{"compound": "bare Co(0001) surface", "system": "surface Co atom (bonded to 9 Co, and to Ga of the adsorbate; level with the adsorbate-free surface's top heavy atom; one of 3 alike) beside the adsorbed product of the step GaMe3 → GaMe2* + Me*, at a coverage of 1.19/nm²", "method": "r2SCAN ΔSCF on r2SCAN+rVV10 geometries", "remark": "its lab check passed, but had no case like this; the product may have lower forms; about the mean of a spin-split line", "XPS chemical shift of Co 2p3/2 from the substrate component [eV]": -0.04, "Co 2p3/2 BE shift from the substrate line (initial-state part only) [eV]": -0.10, "relaxation contribution to the Co 2p3/2 chemical shift with respect to the substrate peak [eV]": 0.06}